Simulation summary

DFT-r2SCAN run on ordered ZnS0.5Se0.5 [Pmc21], V_{Se}[0] (site 1 of 2), vs. pure elements, 32 atoms/cell finished: defect formation enthalpy ΔHf = 3.6 eV
vdW-DF-cx run on As2Cs2HgK2 [R-3m], V_{Hg}[0], vs. pure elements, 28 atoms/cell (remark: doubtful: it includes the strain energy of another functional's geometry) finished: defect formation enthalpy ΔHf = 1.6 eV
PET-OMat-S (machine-learned potential) run on Al2CuMo [P4/mmm], Mo_{Cu}[0], vs. pure elements, 32 atoms/cell finished: defect formation enthalpy ΔHf = 1.2 eV
N12 run on Al5InN5P [Cm], V_{N}[0] (site 3 of 5), vs. pure elements, 36 atoms/cell (remark: doubtful: it includes the strain energy of another functional's geometry) finished: defect formation enthalpy ΔHf = 3.9 eV
SevenNet-0 (machine-learned potential) run on ordered In0.25Ga0.75Sb [R3m], V_{Sb}[0] (site 8 of 8), vs. pure elements, 48 atoms/cell finished: defect formation enthalpy ΔHf = 1.8 eV
PET-MAD-S 1.6 (machine-learned potential) run on Pd7Y [Fm-3m], H_{i}[0], 32-atom supercell, Pd-rich conditions finished: defect formation enthalpy ΔHf = -0.1 eV
DFT-r2SCAN run on Co2Pt [I4/mmm], Pt_{Co}[0], 27-atom supercell, Pt-rich conditions (remark: doubtful: it includes the strain energy of another functional's geometry) finished: defect formation enthalpy ΔHf = -0.1 eV
PET-OMAD-S+D3(BJ) (machine-learned potential) run on Mg4CdZnSe6 [P2/m], neutral Se vacancy (site 2 of 4), 48-atom cell, from the pure elements finished: defect formation enthalpy ΔHf = 2.7 eV